{"formula": "AgVS3", "sg": "R3c", "xc": "MACE-MPA-0 (machine-learned potential)", "elastic constant C11 [GPa]": 105.5, "elastic constant C12 [GPa]": 59.94, "elastic constant C13 [GPa]": 40.77, "elastic constant C33 [GPa]": 63.64, "elastic constant C44 [GPa]": -0.77}